Calculated properties

At the r2SCAN level, Zn₃WZr₄ (space group P4/mmm) shows a computed band gap with SOC of 0.00 eV.
At the r2SCAN level, AlIrCoTi (space group F-43m) shows a computed band gap with SOC of 0.00 eV.
According to HSE06, Ba2GaBiAs (space group P21/m) has a computed band gap with SOC of 0.00 eV.
At the r2SCAN level, CuPt₄Pd₄ (space group I4/mmm) shows a computed band gap with SOC of 0.00 eV.
According to r2SCAN, Ta₈NiSe₈ (space group Pnma) has a computed band gap with SOC of 0.00 eV.
According to HSE06, Bi₂SnBa (space group Cmcm) has a computed band gap with SOC of 0.00 eV.
According to r2SCAN, LaPt6Ge3Si (space group P-6m2) has a computed band gap with SOC of 0.00 eV.
According to r2SCAN, PtPd₉Sb₂ (space group P4/mmm) has a computed band gap with SOC of 0.00 eV.
At the r2SCAN level, SnZnMg₃₀O₃₂ (space group P4/mmm) shows a computed band gap with SOC of 2.59 eV.
According to r2SCAN, GaPdCoHf (space group F-43m) has a computed band gap with SOC of 0.00 eV.
At the r2SCAN+rVV10 level, Rb3ScU2S6 (space group C2/m) shows a computed band gap with SOC of 0.00 eV.
At the r2SCAN level, RhHfGe (space group P-62m) shows a computed band gap with SOC of 0.00 eV.